{"formula": "tetragonal (P42/nmc) ZrO2 with Ag on 6.25% of the cation sites and compensating vacancies on 4.69% of the O sites", "case": "stress-free, one quasi-random Zr30Ag2O61 cell", "xc": "HSE", "remark": "not checked against measurements; the tetragonal cell is distorted, and is tetragonal only on average", "min(apc, bpc, cpc) [angstrom]": 5.112, "intermediate pseudocubic lattice constant [angstrom]": 5.115, "maximum pseudocubic lattice parameter [angstrom]": 5.178}
{"formula": "Ge-doped m-ZrO2 (P21/c), 9.38 cat% Ge", "case": "stress-free, one quasi-random Zr29Ge3O64 cell", "xc": "r2SCAN+rVV10", "remark": "not checked against measurements", "min(apc, bpc, cpc) [angstrom]": 5.112, "intermediate pseudocubic lattice constant [angstrom]": 5.122, "maximum pseudocubic lattice parameter [angstrom]": 5.370}
{"formula": "antipolar orthorhombic (Pbca) Hf0.5Zr0.5O2 with B on 12.5% of the cation sites and compensating vacancies on 3.12% of the O sites", "case": "stress-free, one quasi-random Hf14Zr14B4O62 cell", "xc": "GGA-PBEsol", "remark": "not checked against measurements", "min(apc, bpc, cpc) [angstrom]": 5.018, "intermediate pseudocubic lattice constant [angstrom]": 5.085, "maximum pseudocubic lattice parameter [angstrom]": 5.199}
{"formula": "monoclinic (P21/c) Hf0.5Zr0.5O2 with La on 6.25% of the cation sites and compensating vacancies on 1.56% of the O sites", "case": "clamped to the polar phase's (001) plane at +2% biaxial strain, in its own lowest orientation, one quasi-random Hf15Zr15La2O63 cell", "xc": "DFT-LDA", "remark": "not checked against measurements", "min(apc, bpc, cpc) [angstrom]": 5.119, "intermediate pseudocubic lattice constant [angstrom]": 5.123, "maximum pseudocubic lattice parameter [angstrom]": 5.330}
{"formula": "monoclinic (P21/c) Hf0.5Zr0.5O2 with Si on 6.25% of the cation sites", "case": "clamped to the polar phase's (111) plane at -1% biaxial strain, in its own lowest orientation, one quasi-random Hf15Zr15Si2O64 cell", "xc": "r²SCAN", "remark": "not checked against measurements; the monoclinic phase is strongly distorted", "min(apc, bpc, cpc) [angstrom]": 5.040, "intermediate pseudocubic lattice constant [angstrom]": 5.173, "maximum pseudocubic lattice parameter [angstrom]": 5.402}
{"formula": "ZrO2:Cd (6.25 cat%) in the monoclinic P21/c phase with compensating V_O on 3.12% of sites", "case": "stress-free, one quasi-random Zr30Cd2O62 cell", "xc": "r2SCAN+rVV10", "remark": "not checked against measurements", "min(apc, bpc, cpc) [angstrom]": 5.158, "intermediate pseudocubic lattice constant [angstrom]": 5.200, "maximum pseudocubic lattice parameter [angstrom]": 5.332}
{"formula": "monoclinic (P21/c) Hf0.5Zr0.5O2", "case": "clamped to the polar phase's (011) plane at -1% biaxial strain, in its own lowest orientation, one quasi-random Hf16Zr16O64 cell", "xc": "GGA-PBEsol", "remark": "not checked against measurements", "min(apc, bpc, cpc) [angstrom]": 5.111, "intermediate pseudocubic lattice constant [angstrom]": 5.190, "maximum pseudocubic lattice parameter [angstrom]": 5.385}
{"formula": "tetragonal (P42/nmc) ZrO2:In with In at a cation-site fraction of 6.25% and compensating V_O at an O-site fraction of 1.56%", "case": "clamped to the polar phase's (001) plane at 0% biaxial strain, in its own lowest orientation, one quasi-random Zr30In2O63 cell", "xc": "GGA-PBEsol", "remark": "not checked against measurements", "min(apc, bpc, cpc) [angstrom]": 5.060, "intermediate pseudocubic lattice constant [angstrom]": 5.071, "maximum pseudocubic lattice parameter [angstrom]": 5.257}
{"formula": "boron-doped ZrO2, antipolar orthorhombic phase (Pbca), 6.25% of cation sites doped, 1.56% of oxygen sites vacant as compensation", "case": "stress-free, one quasi-random Zr30B2O63 cell", "xc": "GGA-PBEsol", "remark": "not checked against measurements", "min(apc, bpc, cpc) [angstrom]": 5.053, "intermediate pseudocubic lattice constant [angstrom]": 5.059, "maximum pseudocubic lattice parameter [angstrom]": 5.230}
{"formula": "tetragonal (P42/nmc) ZrO2 with Ca on 3.12% of the cation sites, compensating vacancies on 1.56% of the O sites and uncompensated vacancies on 3.12% of the O sites", "case": "stress-free, one quasi-random Zr31CaO61 cell", "xc": "DFT-LDA", "remark": "not checked against measurements", "min(apc, bpc, cpc) [angstrom]": 5.035, "intermediate pseudocubic lattice constant [angstrom]": 5.036, "maximum pseudocubic lattice parameter [angstrom]": 5.097}
{"formula": "Pca2₁ ZrO2 with 6.25% Ge on the cation sites", "case": "clamped to the polar phase's (001) plane at 0% biaxial strain, in its own lowest orientation, one quasi-random Zr30Ge2O64 cell", "xc": "GGA-PBEsol", "remark": "not checked against measurements", "min(apc, bpc, cpc) [angstrom]": 5.033, "intermediate pseudocubic lattice constant [angstrom]": 5.058, "maximum pseudocubic lattice parameter [angstrom]": 5.279}
{"formula": "erbium-doped Hf0.5Zr0.5O2, antipolar orthorhombic phase (Pbca), 12.5% of cation sites doped, 3.12% of oxygen sites vacant as compensation", "case": "stress-free, one quasi-random Hf14Zr14Er4O62 cell", "xc": "GGA-PBEsol", "remark": "not checked against measurements", "min(apc, bpc, cpc) [angstrom]": 5.052, "intermediate pseudocubic lattice constant [angstrom]": 5.115, "maximum pseudocubic lattice parameter [angstrom]": 5.247}
{"formula": "erbium-doped HfO2, antipolar orthorhombic phase (Pbca), 12.5% of cation sites doped, 3.12% of oxygen sites vacant as compensation", "case": "stress-free, one quasi-random Hf28Er4O62 cell", "xc": "r²SCAN", "remark": "not checked against measurements", "min(apc, bpc, cpc) [angstrom]": 5.052, "intermediate pseudocubic lattice constant [angstrom]": 5.120, "maximum pseudocubic lattice parameter [angstrom]": 5.252}
{"formula": "tetragonal (P42/nmc) HfO2 with Ca on 6.25% of the cation sites and compensating vacancies on 3.12% of the O sites", "case": "clamped to the polar phase's (111) plane at 0% biaxial strain, in its own lowest orientation, one quasi-random Hf30Ca2O62 cell", "xc": "r2SCAN+rVV10", "remark": "not checked against measurements; the tetragonal cell is distorted, and is tetragonal only on average", "min(apc, bpc, cpc) [angstrom]": 5.092, "intermediate pseudocubic lattice constant [angstrom]": 5.116, "maximum pseudocubic lattice parameter [angstrom]": 5.146}
{"formula": "antipolar orthorhombic (Pbca) ZrO2 with Si on 6.25% of the cation sites", "case": "clamped to the polar phase's (001) plane at +1% biaxial strain, in its own lowest orientation, one quasi-random Zr30Si2O64 cell", "xc": "DFT-LDA", "remark": "not checked against measurements", "min(apc, bpc, cpc) [angstrom]": 4.916, "intermediate pseudocubic lattice constant [angstrom]": 5.054, "maximum pseudocubic lattice parameter [angstrom]": 5.289}
{"formula": "antipolar orthorhombic (Pbca) Hf0.5Zr0.5O2 with Gd on 6.25% of the cation sites, Ge on 3.12% of the cation sites and compensating vacancies on 1.56% of the O sites", "case": "stress-free, one quasi-random Zr15Hf14Gd2GeO63 cell", "xc": "r²SCAN", "remark": "not checked against measurements", "min(apc, bpc, cpc) [angstrom]": 5.055, "intermediate pseudocubic lattice constant [angstrom]": 5.086, "maximum pseudocubic lattice parameter [angstrom]": 5.261}